| Compound | Symmetry | Case | Theory | Remark | Result |
|---|---|---|---|---|---|
| C<sub>5</sub>H<sub>8</sub>BrIN<sub>2</sub>OS | P-1 | - | HSE06+D3(BJ) | - | calculated bandgap energy 3.56 eV |
| PdGe | F-43m | - | LAK | doubtful: it includes the strain energy of another functional's geometry | E − E(Pnma) 334.4 meV atom⁻¹ |
| C4Cl6Ge2O4Ru | P21/c | at 1 GPa | HSE06+D3 | - | calculated bandgap energy 4.37 eV |
| HfTaS₃Te | No. 156 | - | rev-vdW-DF2 | - | formation energy -1.15 eV per atom |
| Ta2Co3NiSi6 | R3m | - | mBEEF | doubtful: it includes the strain energy of another functional's geometry | formation energy -0.28 eV per atom |
| Zr<sub>2</sub>Co<sub>3</sub>NiSi<sub>4</sub> | C222 | - | GGA-PBEsol | - | spin polarisation near the Fermi level -0.92 %; highest spin magnetic moment among all atomic sites 0.067 μ_B |
| CrTe2 | Pnnm | -0.5% biaxial strain in the (001) plane | GGA-PBEsol | not the ground state | maximum first-shell bond length around chromium 2.636 Å; ε<sub>zz</sub> (z normal to the (001) plane) 0.439 % |
| antiperovskite Ti<sub>3</sub>InN | - | (111) biaxial strain, ε = -1.2% | PET-OMat-S+D3(BJ) (machine-learned potential) | - | strain-induced change in total energy 2.649 meV atom⁻¹; mean in-plane stress σ<sub>∥</sub> (positive = tensile) -2.510 GPa |
| RuCuF<sub>6</sub> | P-31c | at the lattice parameters of RuAgF<sub>6</sub> | r²SCAN | - | magnetic moment 0.38 μB/atom |
| Y<sub>3</sub>Lu<sub>3</sub>Ta<sub>2</sub>O<sub>14</sub> | C2 | shear strain of +3.6% between the [010] and [001] directions | r2SCAN+rVV10 | - | directionally averaged hole effective mass (harmonic mean) 1.800 m_0 |
| ordered Sn<sub>3</sub>Te<sub>0.5</sub>Se<sub>0.5</sub> | Pmm2 | - | GGA-PBEsol | doubtful | average DOS within approximately ±0.4 eV of the Fermi level 0.410 states/eV per atom |
| WTiTe4 | Cm | - | r2SCAN+rVV10 | - | volume per atom 25.7 Å^3/atom |
| Cd2ScPd3 | P4/mmm | on the lattice of Mg2ScPd3 | BEEF-vdW | - | average DOS within approximately ±0.2 eV of the Fermi level 0.420 states/eV per atom |
| In<sub>5</sub>N<sub>4</sub>P | R3m | - | r²SCAN | - | a 3.638 Å; length of lattice vector c 45.48 Å; density ρ 6.316 g/cm^3; mean NN distance 2.198 Å; shortest N nearest-neighbour distance 2.146 Å; maximum first-shell bond length around nitrogen 2.211 Å |
| C<sub>10</sub>H<sub>24</sub>Cu<sub>2</sub>N<sub>4</sub>O<sub>8</sub> | P-1 | pressure: 2 GPa | MVS | not the ground state | magnetic moment 0.00 μB/atom |
| ordered Ta<sub>0.8</sub>Nb<sub>0.2</sub>C | I4/m | - | OFR2 | - | average DOS within approximately ±0.2 eV of the Fermi level 0.326 states/eV per atom |